Calculated properties

Mo(110) (clean), band of the antisymmetric deformation of CH3 bonded to Mo and Si (the higher in wavenumber of 2 such; 2 modes per cell) at the reacting site before the step Cl* + SiMe3* → SiMe3Cl (earlier: SiMe3Cl dissociates at its bond to Cl), in-plane cell area of 1.1 nm² | r²SCAN+rVV10 (remark: such values missed their lab check in r2SCAN+rVV10) | lowest harmonic frequency in the band: 1449 cm-1 | upper end of the band's harmonic frequency range: 1458 cm-1
the reaction Mo(NH)I3* → Mo(HI)NI2* on Mo/N-terminated β-Mo2N(001) | harmonic transition-state theory on r²SCAN+rVV10//rev-vdW-DF2 (remark: the same calculation in rev-vdW-DF2 missed its lab check on barriers; the program warned about an electronic state; only an estimate, as no saddle converged) | lg(k_fwd/s⁻¹) at 200 °C: -13.5 | lg(k_fwd/s⁻¹) at 300 °C: -8.5 | lg(k_fwd/s⁻¹) at 400 °C: -5.0
T-phase (P42/nmc) Hf0.5Zr0.5O2 (101) film with 6 layers of metal ions and vacuum on both sides, indexed on a 3.6 × 3.6 × 5.2 Å cell, Hf and Zr in alternate planes, bare, 1 Be for Hf and 1 O vacancy per 45 Å² cell, dopants in the outermost cation layer | r²SCAN on r²SCAN+rVV10 geometries (remark: the same calculation in r2SCAN+rVV10 missed its lab check; the doped film is only metastable; the doped film is only metastable with the dopants in the middle; includes a rearrangement of a face with the dopants in the middle) | E(Be at site) − E(Be at mid-film), negative if favorable: -1.435 eV per Be
Ru(0001) (clean), band of the symmetric N-C stretch of CH3 bonded to N (one mode per cell) at the reacting site before the step NMe2* + H* → HNMe2 (earlier: HNMe2 dissociates at a bond to H), in-plane cell area of 1.0 nm² | GGA-PBEsol (remark: not checked against measurements) | infrared band strength per cell for out-of-plane polarisation: 3.8 km/mol
initially bare Au(100), after adsorbing 0.7 Cl per nm², reaction Cl(g) → Cl(surface), 1.34 nm² cell | RPBE//r²SCAN+rVV10 (remark: r2SCAN+rVV10 missed its lab check) | mean ΔE_rxn from zero up to this coverage: -2.18 eV
gaseous PCl2Br, name: bromodichlorophosphine | G0W0@ωB97X-D3(BJ)//ωB97X-D3(BJ) (remark: not checked against measurements) | negative of the energy of occupied level 9 relative to vacuum, counted from the highest, degenerate levels grouped: 24.9 eV | negative of the energy of occupied level 10 relative to vacuum, counted from the highest, degenerate levels grouped: 25.7 eV | negative of the energy of occupied level 11 relative to vacuum, counted from the highest, degenerate levels grouped: 27.2 eV
zinc-blende silicon carbide, iron incorporated on the silicon sublattice, 3C polytype, charge -1, spin 5/2, about Td symmetry, nucleus: C with 4 Si at 1.88 to 1.89 Å, 3.61 Å from the atom with the most spin, mean of 12 alike | DD-PBE0 on HSE06 geometries | A_iso(¹³C): -0.20 MHz | ¹³C anisotropic hyperfine parameter b (A∥ = a + 2b): 0.32 MHz | Voronoi spin population of the atom: 0.003 electrons
diamond-cubic germanium, substitutional sulfur neighboring substitutional boron, at the measured lattice, charge 0, spin 1/2, about Cs symmetry, nucleus: Ge with 4 Ge at 2.44 to 2.45 Å, 3.95 Å from the atom with the most spin | HSE | Voronoi spin population of the atom: 0.039 electrons | spin-up minus spin-down s occupation in the atom's PAW sphere: 0.006 electrons | p-orbital spin population in the atom's PAW sphere: 0.015 electrons | atomic d spin population ρ_d (PAW sphere): 0.002 electrons
initially adsorbate-free Al(110) slab with O added at an areal density of 1.1 nm⁻², recoil ejection of AlO from the surface, whole AlO group kicked away from the surface along its normal, ligands shared with neighbours included, 6 Al-Al and 2 O-Al surface bonds, Al 0.43 Å below the topmost atom, 0.90 nm² slab cell at 0 K, single trajectory, 6.105 eV recoil, fragment = kicked atoms and clinging ligands, less whatever has broken away | r²SCAN molecular dynamics | height of the departing fragment above its starting position at 9.97 fs: 0.51 Å | height of the departing fragment above its starting position at 20.9 fs: 1.00 Å | height of the departing fragment above its starting position at 34.32 fs: 1.52 Å | height of the departing fragment above its starting position at 50.14 fs: 2.03 Å | height of the departing fragment above its starting position at 64.28 fs: 2.53 Å | height of the departing fragment above its starting position at 80.74 fs: 3.02 Å
gas-phase protonolysis CpNi(NO) + HI → NiI(NO) + CpH | PW6B95-D3(BJ)//ωB97X-D3(BJ) (remark: the same calculation in ωB97M-V missed its lab check on activation energies; spin-contaminated) | ΔH‡(298 K) relative to separated reactants on the singlet surface: 71.9 kJ/mol
amorphous gallium zinc oxide with an atomic Ga:Zn ratio of 2:1, O atom (bonded to 3 Ga at 1.84 to 1.90 Å), defect-free quenched configuration #8 | r²SCAN (remark: such values missed their lab check; a learned potential made the glass) | ¹⁷O C_Q: 4.34 MHz | EFG asymmetry parameter η: 0.53
VAl3 [I4/mmm], D022 structure, in shear on (001) along [110], other stresses relaxed | RPBE (remark: past the first instability in r2SCAN) | true shear stress at a shear strain of 21%: 15.1 GPa | true shear stress at a shear strain of 24.5%: 15.1 GPa | true shear stress at a shear strain of 28%: 14.9 GPa | true shear stress at a shear strain of 31.5%: 14.7 GPa
alpha-alumina [No. 167], interstitial oxygen neighboring hafnium incorporated on the aluminum sublattice, charge state -1, C1 symmetry | PBEsol at r²SCAN's lattice | mean O–Al distance over 2 neighbors of the defect O atom in a 80-site cell with one k-point: 1.910 Å
isolated Pb adatom on Ta(110) | r²SCAN+rVV10 | shortest distance to an Ta atom at the most stable adsorption site: 2.97 Å | perpendicular height over the clean surface's highest atom, in the most favorable site: 2.45 Å | QTAIM (Bader) charge at the minimum-energy site: -0.12 e | adatom local spin magnetic moment, magnitude, by Hirshfeld analysis at the energetically most favorable site: 0.00 μB
cubic trinickel aluminide [No. 221], nitrogen diffusing interstitially, P_NH3 = P_H2 = 1 bar, hypothetical dilute solution with compound formation suppressed | RPBE + harmonic transition-state theory on rescaled r²SCAN geometries and vibrations (remark: not checked against measurements; run without spin, though r2SCAN would give the crystal moments) | base-10 logarithm of the permeability in atoms per meter per second at 100 °C: -13.0 | base-10 logarithm of the permeability in atoms per meter per second at 400 °C: 3.6 | base-10 logarithm of the permeability in atoms per meter per second at 800 °C: 11.5
bare C54-TiSi2(001), intact adsorbed Ta(NtBu)(NEt2)3, coverage 0.64 per nm² | r²SCAN on r²SCAN+rVV10 geometries (remark: the thin slab distorts; the surface is metastable, as it has a lower form; partly dissociated, with a bond stretched by over 18%; at best metastable, as a reacted form is lower; a bond of the surface opens) | adsorbate-modified work function: 3.08 eV
gas-phase abstraction Si(CH3)3(N(CH3)2) + Cl → Si(CH2)(CH3)2(N(CH3)2) + HCl | transition-state theory with Eckart tunneling on ωB97M-V//ωB97X-D3(BJ) (remark: overstated, as the saddle lies below the reactants) | log10(k_∞/cm³ molecule⁻¹ s⁻¹) at 100 °C: -10.2 | log10(k_∞/cm³ molecule⁻¹ s⁻¹) at 200 °C: -10.6 | log10(k_∞/cm³ molecule⁻¹ s⁻¹) at 300 °C: -10.8 | log10(k_∞/cm³ molecule⁻¹ s⁻¹) at 400 °C: -11.0
zinc-blende gallium phosphide [No. 216], phosphorus vacancy neighboring nitrogen incorporated on the phosphorus sublattice, charge +1, C1 symmetry, local vibrational mode: the 2nd highest of 3 | HSE06 at r²SCAN's lattice | harmonic mode frequency ω (64-site supercell, Brillouin zone sampled at one point): 476 cm-1
free-standing (111) slab of polar orthorhombic (Pca21) HfO2 with 6 cation layers, polar axis c, each 1 by 2 cell of 90 Å² takes up 2 OH⁻ on the positive face and as many H⁺ on the negative, and has 1 O vacancy plus mid-film doping with 2 Al for Hf | LDA on r²SCAN+rVV10 geometries (remark: not checked against measurements) | dissolution energy of α-Al₂O₃ in the host, with monoclinic HfO2 expelled: 1.683 eV per Al
C [Fd-3m], Ag on C's site, charge -1, spin 1, about C3v symmetry, nucleus: C with 4 C at 1.54 to 1.56 Å, 2.97 Å from the atom with the most spin, mean of 3 alike | HSE | A(¹³C) principal value (smallest in magnitude): 3.79 MHz | ¹³C hyperfine tensor eigenvalue with the second-largest absolute value: 5.21 MHz | ¹³C hyperfine tensor eigenvalue with the largest absolute value: 5.48 MHz | core spin-polarisation contribution to the ¹³C Fermi contact term: -0.95 MHz
perovskite BaZrO3:Hf (6 Hf_Zr per 8 f.u.), one quasi-random cell, stress-free, space group Pmma, pseudocubic axes a ≤ b ≤ c | GGA-PBEsol (remark: the same calculation in r2SCAN+rVV10 missed its lab check; its symmetry isn't settled) | soft-mode frequency along the a axis: 98 cm-1 | soft-mode frequency (E ∥ b): 99 cm-1 | soft-mode frequency ω_s in the c direction: 107 cm-1 | soft-mode fraction of the ionic dielectric constant along a: 0.10 | soft-mode fraction of the ionic dielectric tensor component ε_ion,bb: 0.14 | Δε_soft/ε_ion along c: 0.38
alpha-As2Te3 [C2/m], Co on As's site, on the 4i site with 6 Te neighbours at a mean 2.88 Å, in the growth that favours it most, with chemical potentials relative to the elements of -1.19 eV for Co and -0.02 eV for As | r²SCAN+rVV10 with HSE06 band edges (remark: the defect may not keep this charge in a larger cell; not checked against measurements) | E_form at the VBM (q = -2): 2.79 eV
ferroelectric orthorhombic hafnium oxide, lutetium incorporated on the hafnium sublattice, charge 0, spin 1/2, about C1 symmetry, nucleus: O with 3 Hf at 2.05 to 2.15 Å, 2.72 Å from the atom with the most spin | DD-PBE0 on HSE06 geometries (remark: a lower, rearranged state exists; the defect's images may have set the spin's place; the electron may be partly the host's own) | ¹⁷O Fermi contact term: -4.59 MHz | uniaxial hyperfine constant b of the oxygen-17 nucleus (A∥ = a + 2b): -6.17 MHz | ¹⁷O NQCC: 1.08 MHz | Voronoi spin population of the atom: 0.035 electrons
thermal ALD of RuAl on Al/Ru-terminated RuAl(110) from Ru(tmm)(CO)3, then Al(C2H5)3, doses: 10 Pa for 2 s then 100 Pa for 10 s, with 5 s purges, tmm: trimethylenemethane | a mean-field microkinetic model on r²SCAN+rVV10//rev-vdW-DF2 (worse than guessing on published processes) (remark: this model missed its lab check; the model has no sink for the precursor's carbon, so any that stays limits growth; the slab's lower magnetic state isn't used; no growth of RuAl, with solid C favoured; that may be false, as this functional puts deposition too far uphill; not yet steady) | net Al loading per cycle at T = 400 °C: 0.021 atoms/nm² | net Ru loading per cycle at T = 400 °C: 0.00 atoms/nm²